First-principles data

Formula; Case; Theory; Remark; Segregation energy from a substitutional site in bulk Ru (negative if bound) [eV]
Mn impurity at the hcp-Ru Σ13(314̄0)[0001] STGB; substituting for Ru 0.7 Å from the boundary plane, one solute atom per 0.83 nm²; DFT (r2SCAN); this method missed its lab check; -0.30